Crystal; Symmetry; Case; Functional; Remark; Result
clean Mo(110) + 7.2 H/nm²; -; recoil ejection of MoH from the surface, kick along the outward normal to the group MoH as a whole with ligands that it shared with its neighbours, which has 10 Mo-Mo, 1 Mo-H and 2 H-Mo bonds to the surface and whose Mo lies 1.11 Å below the highest atom, 0.84 nm² cell at 0 K; r²SCAN; this method missed its lab check on differences between elements' cohesive energies; energy to remove a neutral MoH fragment to infinity without any relaxation 8.77 eV
cubic Sc2O3; -; Zr-on-Sc substitution, on the Sc site with 6 O neighbours at a mean 2.12 Å, net spin 1 μB at charge 0 and 0 μB at charge -1; r2SCAN + one-dimensional multiphonon theory with HSE06 coupling; "one charge is never the lowest (negative U); such values missed their lab check badly, and real capture can be far faster"; direct NMP electron capture cross section, 300 K, charge state 0 2.4e-18 cm²
gas-phase dissociation Se(OH)(OtBu) → Se(OtBu) + OH; -; -; ωB97M-V//ωB97X-D3(BJ); not checked against measurements; 0 K bond dissociation energy 2.83 eV
(0001) facet of LaF3; -; reaction La(NH2)3* → La vacancy + La(NH2)3(g) at a top La atom (originally bonded to 9 F), 1.33 nm² cell; RPBE//r2SCAN+rVV10; "not checked against measurements; a state may be metastable"; desorption energy (E_des) of the etch product 2.51 eV
initially bare Al(110), then modified (added Br: 17.8 per nm²); -; recoil ejection of Br from the surface, kick along the outward normal to the Br atom, which has 1 Br-Al bond to the surface and is outermost, 0.90 nm² cell at 0 K; RPBE on r2SCAN geometries; the same calculation in r2SCAN missed its lab check on differences between elements' cohesive energies; ΔE for removal of neutral Br to infinity (all atoms frozen) 3.28 eV
Ru2Al3; I4/mmm; Os on Ru's site, rich limits set by the pure elements or spontaneous vacancies, ignoring other compounds; PBEsol on r2SCAN geometries; not checked against measurements; "solution energy of Os under Ru-rich conditions, relative to bulk Os 0.54 eV; solution energy of Os under Al-rich conditions, relative to bulk Os -1.14 eV"
InP; -; interstitial H, charge 0, spin 1/2, about C3v symmetry, nucleus: In with 4 P at 2.55 to 2.56 Å, 4.23 Å from the atom with the most spin, mean of 3 alike; DD-PBE0 on HSE06 geometries; this charge is never the stable one; site spin magnetisation (Voronoi-cell integration) 0.019 electrons
Mg segregated to the coincidence interface between Mo(110) and body-centered cubic Ta(110); -; one solute atom per 0.63 nm², matched at 9:8 surface cells, rotated by 19.5°, Ta strained by 1.1% and 1.1%; RPBE; "the same calculation in r2SCAN missed its lab check; an idealized interface, with no sites tried inside the Ta; an atom of the conductor has entered the other material"; free-surface minus interface segregation energy per solute atom (Rice-Wang, negative = embrittling), with the solute on the Mo fracture surface -2.18 eV
Ag at the Mo(110)/Ru(0001) coincidence interface; -; one solute atom per 1.05 nm², matched at 15:16 surface cells, rotated by 24.7°, Ru strained by 3% and 0.9%; r²SCAN; "not checked against measurements; an idealized interface, with no sites tried inside the Ru"; energy change on moving the solute from a substitutional site in bulk molybdenum to the ruthenium fracture surface (negative if bound) -1.84 eV
self-trapped holes (a peroxide at charge +2) in amorphous In-Ga-Zn oxide (In:Ga:Zn = 1:1:2); -; on atoms within a few Å of an O site at the top of the valence band, originally bonded to Zn at 1.95 Å, Zn at 2.02 Å, In at 2.12 Å, In at 2.35 Å; DD-PBE0; "a learned potential made the glass; not checked against measurements, and a related check on crystals missed; one site in one model"; "Ec − ε(2+/0) 2.09 eV; ε(2+/0) − Ev 1.50 eV"
amorphous indium gallium zinc oxide with an atomic ratio of In:Ga:Zn = 1:4:1; -; "O atom (bonded to 3 Ga; 3.24 Å from the defect) at interstitial H (charge +1; as a hydroxyl; nearest metals Ga at 2.4 Å, Zn at 2.5 Å, Ga at 3.1 Å, Ga at 3.2 Å and Ga at 3.3 Å)"; LAK on r2SCAN geometries; "such values missed their lab check; a learned potential made the glass; includes a lasting rearrangement of the glass"; ¹⁷O quadrupole coupling constant (C_Q) 5.99 MHz
polar orthorhombic (Pca21) Hf0.5Zr0.5O2 with Ga on 12.5% of the cation sites and compensating vacancies on 3.12% of the O sites; -; clamped to the polar phase's (001) plane at 0% biaxial strain, in its own lowest orientation, one quasi-random Hf14Zr14Ga4O62 cell; r²SCAN; not checked against measurements; total energy difference with respect to the Pca2_1 ferroelectric film 0.0 meV per formula unit
amorphous indium gallium zinc oxide with an atomic ratio of In:Ga:Zn = 2:1:3; -; "Ga atom (bonded to 4 O; 3.67 Å from the defect) at an O vacancy holding one H (charge +1; as H on metal; the missing O was bonded to 1 In, 1 Ga and 1 Zn; nearest metals Zn at 1.9 Å, In at 2.2 Å, In at 3.0 Å, Zn at 3.1 Å and Zn at 3.1 Å)"; HSE06 on r2SCAN geometries; "such values missed their lab check; a learned potential made the glass; includes a lasting rearrangement of the glass; the sign means little, as η is near 1"; ⁷¹Ga quadrupole coupling C_Q (eQV_zz/h) 23.0 MHz
Si0.5Ge0.5(100)-(2×1), with one F on each dimer atom; -; etch step (*Ge)2(*SiF)GeF + HF(g) → (*Ge)2GeF2 + *SiHF (HF breaking the Ge-Si dimer bond), 1.22 nm² cell; r2SCAN+rVV10; one random arrangement of the alloy; change in zero-point energy on adsorption, before reaction 0.07 eV
atomic I surface species on the Si-terminated (110) face of Mo5Si3; -; -; detailed balance with unit sticking on RPBE//rev-vdW-DF2; the same calculation in rev-vdW-DF2 missed its lab check on binding energies; "base-10 logarithm of the desorption rate constant in s⁻¹ at 200 °C -11.7; base-10 logarithm of the desorption rate constant in s⁻¹ at 300 °C -7.2; base-10 logarithm of the desorption rate constant in s⁻¹ at 400 °C -4.1"
amorphous Al2O3 between TaN(001) electrodes with 4.8 more O per nm²; -; "La on Ta's site (0.8 Å outside the electrode's outer plane; nearest its centre are La at 0.0 Å, O at 2.4 Å and N at 2.5 Å) in a stack"; PBEsol on r2SCAN geometries; "atoms' shifts narrowly missed their lab check; one small model of the interface; the stack has a lower, rebuilt form; includes a wider rearrangement of the stack; atoms move off their sites"; "defect-induced ΔEB(Al 2p) (initial state, one atom 3.4 Å from the defect center, 3rd highest of 3 distinct values there) -0.55 eV; defect-induced initial-state Al 2p binding-energy shift for one atom 3.4 Å from the defect center (2nd highest value among 3 site types at that distance) -0.29 eV; initial-state ΔBE(Al 2p) due to the defect (single atom, highest ΔBE of 3 site types 3.4 Å from defect center) 0.08 eV; initial-state Ta 4f BE with the defect minus that without it, for one atom 3.4 Å from the defect center -0.09 eV"
hydroxylated (-111) face of monoclinic-phase HfO2 with singly coordinated OH at 2.3 nm⁻² and bridging OH at 2.3 nm⁻²; -; "band of the O-H stretch of hydrogen-bonded OH bonded to two Hf (the highest in wavenumber of 3 such; one mode per cell) at the reacting site after the step O-H* + TiCl4 → O-TiCl3* + HCl, 1.3 nm² cell"; rev-vdW-DF2; "such values missed their lab check in r2SCAN+rVV10; the product may have lower forms"; harmonic vibrational frequency 3429 cm-1
fluorinated cubic bixbyite In2O3(111) with 3.4 bridging F/nm²; -; recoil ejection of F from the surface, kick 25° from the outward normal at a random open azimuth to the F atom, which has 2 F-In bonds to the surface and is outermost, 1.78 nm² cell at 0 K, one trajectory after a recoil of 6.572 eV; r2SCAN molecular dynamics; -; "surface-normal KE of F (t = 7.82 fs) 4.71 eV; surface-normal KE of F (t = 15.06 fs) 3.58 eV; surface-normal KE of F (t = 24.56 fs) 2.37 eV; surface-normal KE of F (t = 35.47 fs) 1.57 eV; surface-normal KE of F (t = 49.54 fs) 1.11 eV; surface-normal KE of F (t = 64.84 fs) 0.90 eV"
dissociation of adsorbed CH3CH2I into CH3CHI* and H* on Ru(0001) bearing 1.3 2,3-dimethyl-1,3-butadiene per nm²; -; 1.59 nm² cell, dmbd: 2,3-dimethylbutadiene; RPBE//rev-vdW-DF2; not checked against measurements; reaction energy relative to isolated adsorbed species, without coadsorbate interactions 1.67 eV
a regular Si-Si bond with added H and NH2 near the interface of nitrided SiO2 on Si(001); -; 1.2 Å into the Si from interface 1; HISS; "one site in one model; one charge is only metastable; a lower structure may be missing; the same calculation in HSE06 missed its lab check"; "+2/0 CTL with respect to the VBM of Si -0.02 eV; +1/0 CTL with respect to the VBM of Si -0.41 eV"
alpha-Al2O3; R-3c, #167; Al vacancy defect next to a Hf-on-Al substitution, charge +1, spin 3/2, about C1 symmetry, nucleus: O with 3 Al at 1.87 to 1.95 Å, with the most spin; HSE06; the ground state is unsure; p-projected spin magnetization within the atom's PAW sphere 0.656 electrons
freestanding ZnO thin film with (0001) orientation and 7 cation layers derived from the wurtzite structure (P63mc); -; 2×2 cell, with 2 × (OH⁻ added on the positive face and H⁺ added on the negative face), doped with 1 In for Zn and 1 N for O per 36 Å² cell, dopants in the outermost cation layer at the polarization's negative face; r2SCAN+rVV10; this method missed its lab check; ΔE_seg(In) relative to the middle of the film, < 0 if favorable -1.138 eV per In
HfC; Fm-3m; dissolved Mg, rich limits set by the pure elements or spontaneous vacancies, ignoring other compounds; optB86b-vdW on r2SCAN geometries; not checked against measurements; "equilibrium Ea for interstitial diffusion from the ground-state site, Hf-rich 5.43 eV; equilibrium Ea for interstitial diffusion from the ground-state site, C-rich 6.85 eV"
Al-adatom defect on free-standing monolayer SnS in the puckered phase; -; -; HSE06; a further charge may be stable; "charge state with the lowest formation energy at midgap EF 1 e; maximum stable defect charge q_max 2 e; lower end of the range of stable charges -1 e"
the aqueous cleavage of the Si-H bond of SiH(CH3)2-H (a cluster model of hydrogen-rich SiC or SiCO) by HF2⁻; -; 3 further explicit waters, etchant at 1 mol/L, direct path with no adduct; DLPNO-CCSD(T)/CBS//B3LYP-D4 plus ωB97M-V/SMD solvation; this method missed its lab check; "relative Gibbs energy of the pre-reactive complex (25 °C, separated reactants as zero) 32.0 kJ/mol; free energy change at 25 °C from the separate reactants to the transition state for Si-F bond making, Si-H bond breaking and H transfer 91.2 kJ/mol; relative Gibbs energy of the post-reaction complex (25 °C, separated reactants as zero) -50.5 kJ/mol"
pristine (0001) facet of β-phase Si3N4; -; "C atom (bonded to 3 H and C; one of 9 alike) of intact adsorbed Ta(NtBu)(NEt2)3, coverage 0.67 per nm²"; HSE06 ΔSCF on r2SCAN+rVV10 geometries; "its lab check passed, but had no case like this; the surface is metastable, as it has a lower form"; EB(C 1s) (adsorbate-free surface E_vac = 0, calibrated to one experimental line) 290.69 eV
silicon (100) surface, initially bare with p(2×2) buckled dimers, after adsorption of 5.1 × 10¹⁴ HCl molecules/cm²; -; removal of one surface atom as SiCl4(g), 1.18 nm² cell; HSE06//r2SCAN+rVV10; "not checked against measurements; a rebuilt layer, which a real surface needn't reach; an upper bound"; removal energy at the easiest site found, with any ligands taken from the surface 2.45 eV
amorphous indium gallium zinc oxide with an atomic ratio of In:Ga:Zn = 1:2:1; -; "O atom (bonded to 3 Ga; 3.26 Å from the defect) at interstitial H (charge +1; as a hydroxyl; nearest metals Ga at 2.5 Å, Zn at 2.5 Å, Zn at 2.6 Å, In at 2.8 Å and Ga at 3.0 Å)"; HSE06 on r2SCAN geometries; "such values missed their lab check; a learned potential made the glass"; ¹⁷O quadrupole coupling constant (C_Q) 6.55 MHz
a single Hf adatom at a close-packed step of Pt(100); -; -; transition-state theory on PBEsol with r2SCAN+rVV10's prefactor; "the same calculation in r2SCAN+rVV10 missed its lab check on barriers; the adatom is metastable, as it's lower once it enters or rearranges the surface; the prefactor is assumed, and may be tenfold off"; "Γex per path for step descent at 25 °C 480 s⁻¹; Γex per path for step descent at 100 °C 43000 s⁻¹; Γex per path for step descent at 250 °C 7.2e+06 s⁻¹; Γex per path for step descent at 400 °C 1.2e+08 s⁻¹"
low-density amorphous InGaZnO4 (mass density 5.53 g/cm³) containing an O_i defect; -; at a site where it rests at charge 0 as a peroxide ion, with O bonded to Zn at 1.89 Å, In at 2.10 Å, and O bonded to Ga at 1.88 Å, Zn at 2.13 Å; HSE06; "a learned potential made the glass; not checked against measurements, and a related check on crystals missed; a single hole may be bound too weakly; one site in one model"; "Ec − ε(0/1-) 0.89 eV; ε(0/1-) − Ev 1.51 eV"
Co2Si; Pnma, #62; random vacancies on the Si sublattice, 12.0 per 100 lattice sites, or 36% of the Si sites, begun with parallel moments; PBEsol; "the lattice partly rebuilt itself on relaxing; a cell changed shape, which a film might not allow; not fully relaxed"; "atomic RMSD from ideal lattice sites 0.72 Å; ε_max, largest principal strain against the volume-matched perfect crystal, in any cell, ±2 pp 5.6 %"
WC; P-6m2, #187; Sn-on-W substitution; optB86b-vdW on r2SCAN geometries; not checked against measurements; heat of solution of tin (references: bulk Sn and bulk W) 5.91 eV